Formula	Symmetry	Case	Method	Vacuum work function [eV]
orthorhombic V3Mo(001)	Cmcm	4.3 Å slab	r²SCAN	4.68